ωB97X-D3(BJ) gives the gas-phase abstraction Co(Me-amd)2 + H → Co(CH3NC(CH3)NCH2)(Me-amd) + H2 (Me-amd: N,N'-dimethylacetamidinate) a newly formed H–H bond length in the second product of 0.76 Å and a Mayer bond order of the newly formed hydrogen–hydrogen bond in the second product of 1.00.
ωB97X-D3(BJ) predicts that the gas-phase reaction RuH2(O)F2 + H2 → RuH3(O)F + HF has a H–H distance of the second reactant's reacting bond of 0.76 Å and a Mayer bond order (MBO) of the second reactant's reacting H–H bond of 1.00.
ωB97X-D3(BJ) predicts that the reactant complex of the gas-phase protolysis WH2Cp2 + CH3CH2OH → WH(CH3CH2O)Cp2 + H2 (S = 0) has an internuclear distance R(H–H) of the bond created by the reaction of 1.91 Å and a H–H Mayer bond order (bond formed in the reaction) of 0.03.